DFT results

formula; space group; case; experimental value; method; remark; result
rhombohedral TlYS2; R-3m; (0001) slab; -; r2SCAN+rVV10; -; ionisation energy 4.50 eV
rhombohedral NaNi2Al2Ge2SbO12; R3; -; -; r2SCAN+U; the magnetic order is undecided; "largest atom-resolved magnetic moment 1.70 μ_B; magnetization 0.24 T; E(lowest non-FM order) − E(FM) 0.0 meV per magnetic atom"
Cu9Mg2InSn4Te16; P-4; interstitial H; -; r²SCAN; -; "binding energy E_b of one inserted H atom -0.93 eV; change in cell volume induced by one extra hydrogen atom 17.6 Å3; change in total magnetic moment of the cell on adding one H atom 0.00 μ_B"
trigonal Na2Li8Cu19; P-3m1; -; -; r2SCAN+rVV10; -; volume per atom 14.1 A^3/atom
hexagonal ordered Hf0.5Ti0.5N; P63/mmc; (10-10) slab; -; r²SCAN; -; surface energy 2.11 J/m2
tetragonal Ba8O(O2)7; I4mm; -; -; a fit to the RPA's screening (on r2SCAN's bands); -; range-separation parameter μ 1.38 Å⁻¹
hexagonal Nb3TeS3; P63/m; -; -; r2SCAN+rVV10; -; formation energy from the elements -1.00 eV atom⁻¹
tetragonal VP2; I4/mcm; -; VP2 (C2/m): density 4.557 g/cm³ (X-ray); r²SCAN; -; "volumetric mass density 4.51 g/cc; formation energy ΔE_cp relative to the most competing phases 134 meV atom⁻¹; E_coh 4.34 eV atom⁻¹; N(E_F) 0.17 per eV per atom"
triclinic Mn12BP23; P1; -; -; r²SCAN; the magnetic order is undecided; "largest atom-resolved magnetic moment 3.12 μ_B; magnetization 0.07 T; absolute DOS spin polarization at E_F 16 %"
orthorhombic SrCuSi; Immm; -; -; r²SCAN; -; "volumetric mass density 4.38 g/cc; formation energy ΔE_cp relative to the most competing phases 67 meV atom⁻¹; E_coh 3.80 eV atom⁻¹; N(E_F) 0.48 per eV per atom"
tetragonal LiTi2Ir; P4/nmm; -; -; GGA-PBEsol; -; volume per atom 16.2 A^3/atom
Cu2NiGe; Pmmn; (201) surface, no spin; -; r²SCAN; -; surface energy 1.22 J/m2
monoclinic CdS2; P21/c; (10-2) slab; -; r2SCAN+rVV10; -; surface energy 0.49 J/m2
Ti3CN2; Immm; -; -; r²SCAN; -; "volumetric mass density 5.25 g/cc; formation energy ΔE_cp relative to the most competing phases -1 meV atom⁻¹; E_coh 6.86 eV atom⁻¹; N(E_F) 0.36 per eV per atom"
wurtzite HgS; -; -; HgS (phase not stated): bulk modulus 68.6 GPa; r2SCAN+rVV10; -; bulk modulus K 62 GPa
rhombohedral Ba8Pt3Bi3; R3; (02-21) slab; -; r2SCAN+rVV10; -; surface energy 0.57 J/m2